Calculated properties

Y₂Ag₂US₆ (C2/m, no. 12); r2SCAN; saturation magnetization: 0.084 T